DFT results

The etch step (*Si)2SiCl2 + Cl(g) → (*Si)SiCl3 + *Si• (Cl• breaking the Si-Si back bond; once the site has reacted with 1 Cl2) on Si0.5Ge0.5(100)-2×1 capped with one Cl per dimer atom (site Si initially bonded to Cl (2.04 Å), Cl (2.06 Å), Si (2.33 Å) and Si (2.34 Å), 1.22 nm² cell) was studied in rev-vdW-DF2//r²SCAN+rVV10 (remark: not checked against measurements; includes the strain of a crowded layer; its electronic state is in doubt; one random arrangement of the alloy; without the halogen atom's spin-orbit coupling), where its best-site reaction energy, ΔE_r, with the separated reactants as the zero of energy equals -2.30 eV.
CH3CH(CH3)O* → CH3CH(CH2)O* + H* on Si/Ti-terminated Ti5Si3(0001) was studied in optB88-vdW//rev-vdW-DF2 (remark: not checked against measurements; the program warned about an electronic state), where its reaction energy E_rxn, non-interacting separate adsorbates equals -0.56 eV.
Within rev-vdW-DF2 on r²SCAN+rVV10 geometries, the reaction Si-O + HF → Si-F + H-O of one molecule with one Si-O bond in amorphous Y2Si2O7 network (breaking one 1.65 Å bond picked to give a low-energy product, where the target Si has 4 bonds to O and the outgoing O has 1 to Si and 2 to Y, the breaking one meeting the others at 92° and 122°) (remark: the same calculation in r2SCAN+rVV10 missed its lab check on reaction energies; a learned potential made the glass; other bonds change too; the search is unsure in glasses with a metal; the molecule falls apart with no barrier) is found to have a ΔE_rxn (vs. free molecule + empty glass, negative = favourable) of -1.20 eV.
The etch step (*Si)(*SiF)SiF2 + F(g) → (*Si)SiF3 + *SiF• (F• breaking the Si-Si chain bond; once the site has reacted with 1 F2) on Si(110) with a monolayer of F (one on each outermost Si atom) (A_cell = 1.25 nm²) was studied in HSE06-D3(BJ)//r²SCAN+rVV10 (remark: not checked against measurements), where its ΔE_rxn from isolated reactants to product equals -3.73 eV.
the splitting of surface-bound Si2H6 into 2 surface-bound SiH3 fragments on rhodium(111) with a pre-existing fluorine coverage of 11.9 atoms per nm² (slab cell with a surface area of 1.01 nm²) was studied in optB88-vdW//rev-vdW-DF2 (remark: not checked against measurements; an adsorbed state may be short-lived; it may split as it lands), where its reaction energy E_rxn, non-interacting separate adsorbates equals -0.11 eV.
Within rev-vdW-DF2//r²SCAN+rVV10, the etch step (*N)3Si(NH2) + HF(g) → (*N)2SiF(NH2) + *NH (HF breaking the Si-N back bond, with a neighbouring group of the surface as the proton's relay) on non-crystalline Si3N4 with surface concentrations [NH2] = 4.3 nm⁻² and [NH] = 4.3 nm⁻² (surface Si with pre-reaction bonds to N of 1.72, 1.75, 1.77 and 1.77 Å, of which the 1.77 Å one breaks, lateral cell area 1.16 nm²) (remark: not checked against measurements; its edge-sharing tetrahedra may be unusually reactive; one patch of a glass that a learned potential made; one site of one small amorphous model; the surface is metastable, as it has a lower form) is found to have a ΔE_rxn from isolated reactants to product of -1.05 eV.
The ligand transfer F* + Al(C2H5)3 → C2H5* + AlF(C2H5)2, which hands C2H5 to a top Al atom (originally bonded to 3 O and 3 F) on fluorinated α-Al2O3(0001) with 15.3 F/nm² (1.37 nm² slab cell) was studied in RPBE//r²SCAN+rVV10 (remark: not checked against measurements; a surface atom is also pulled from its site; the product has a lower form), where its reaction energy from the separated reactants to the separated products equals 1.26 eV and its desorption energy of the product molecule equals 0.53 eV.
Within r²SCAN+rVV10//rev-vdW-DF2, the elementary step SiH3CH3* → SiH2CH3* + H* on TaSi2(10-12) (Si termination) with CH3 pre-adsorbed at 7.9 per nm² (slab cell with a surface area of 1.53 nm²) (remark: not checked against measurements; the surface itself rearranges; the layer rearranges into a lower form than its reference; an adsorbed state may be short-lived; the layer rearranges into a higher form than its reference, and a lower one may exist; the layer has a lower arrangement that the search missed) is found to have a reaction energy E_rxn, non-interacting separate adsorbates of -0.58 eV.
The etch step (*Ge)(*GeH)2GeI + I2(g) → (*Ge)(*GeH)GeI2 + *GeHI (I2 breaking the Ge-Ge chain bond) on Ge(110) covered by 1 ML H (one per top Ge atom) (1.36 nm² slab cell) was studied in RPBE//r²SCAN+rVV10 (remark: not checked against measurements; a ligand bridges two atoms, which the equation doesn't show; other bonds change too), where its reaction energy referenced to the separated reactants equals 1.32 eV.
the reaction CH3OH* → CH3* + OH* on Ru(0001) precovered with 1.9 chd per nm² (1.59 nm² cell, chd: 1,3-cyclohexadiene) was studied in rev-vdW-DF2 (remark: not checked against measurements), where its reaction energy E_rxn, non-interacting separate adsorbates equals -0.89 eV.
The reaction O-H* + Sb(OEt)3 → O-Sb(OEt)2* + EtOH (first ligand exchange) on hydroxylated monoclinic-phase HfO2 (-111), OH site density 2.3 per nm² terminal plus 2.3 per nm² bridging (in-plane supercell area 1.31 nm²) was studied in HSE06-D3(BJ)//r²SCAN+rVV10 (remark: not checked against measurements), where its reaction energy ΔE, separated reactants → separated products, at the most favorable site found equals -1.97 eV.
Within r²SCAN on r²SCAN+rVV10 geometries, the reaction Si-O + NH3 → Si-NH2 + H-O of one molecule with one Si-O bond in amorphous ZrSiO4 network (one bond chosen as representative, 1.64 Å long, coordination 4 O at the attacked Si and 2 Si at the leaving O, angle at that O 120°) (remark: the same calculation in r2SCAN+rVV10 missed its lab check on reaction energies; a learned potential made the glass; other bonds change too; the search is unsure in glasses with a metal) is found to have a ΔE_rxn (vs. free molecule + empty glass, negative = favourable) of 1.23 eV.
the reaction Ni(dmap)* → Ni* + dmap* on Al-terminated NiAl(100) (dmap: 1-dimethylamino-2-propoxide) was studied in r²SCAN+rVV10//rev-vdW-DF2 (remark: this method puts whole depositions too far uphill), where its reaction energy E_rxn, non-interacting separate adsorbates equals 0.30 eV.
The reaction Si-CH3 + CH3OH → Si-OCH3 + CH4 of one molecule with one Si-CH3 bond in porous organosilicate glass (SiCOH) with two methyl groups to three Si (modelled as Si27C18O45H54) (at one 1.84 Å bond picked for a low transition state, with the attacked Si bonded to 3 O and 1 C, and the leaving C to 3 H and 1 Si at angles of 110°, 111° and 111° to the bond) was studied in r²SCAN+rVV10 (remark: this method missed its lab check on reaction energies; the glass is a bond-switching model), where its reaction energy (relative to the gas-phase molecule and pristine glass, by-product in the gas phase, negative if exothermic) equals -1.27 eV.
the reaction Al(CH3)2Cl* + Ti(CH3)Cl3* → Al(CH3)2Cl2* + Ti(CH3)Cl2* on the Al-terminated Al3Ti(110) surface was studied in optB88-vdW//rev-vdW-DF2 (remark: this method puts whole depositions too far uphill; an adsorbate has partly split), where its reaction energy E_rxn, non-interacting separate adsorbates equals 0.14 eV.
Within r²SCAN+rVV10//rev-vdW-DF2, RuCl2(CO)(ads) → RuCl2(ads) + CO(ads) on mixed-terminated (Al/Ru) RuAl(110) (remark: this method puts whole depositions too far uphill; the slab's lower magnetic state isn't used) is found to have a reaction energy E_rxn, non-interacting separate adsorbates of -0.09 eV.